{"compound": "BaGa2SiSe6", "space_group": "P1", "system": "wavelength: 2090", "method": "crystal optics for second-harmonic generation (r2SCAN's bands, shifted to HSE06's gap)", "walk-off angle along the optimal phase-matching direction at 2090 nm [deg]": 1.4, "2090 nm birefringence": 0.078, "minimum phase-matchable second-harmonic wavelength λSH [nm]": 676}